4H-SiC, B_C defect, 4H polytype, charge 0, spin 1/2, on the quasi-cubic site of C, about C1 symmetry, nucleus: C with 4 Si at 1.87 to 1.89 Å, 3.07 Å from the atom with the most spin
functional: r2SCAN on HSE06 geometries
remark: in a test radical the isotropic part was over 25% off the all-electron value
isotropic ¹³C hyperfine coupling a: 4.81 MHz
axial ¹³C hyperfine coupling b (A∥ = a + 2b): 2.95 MHz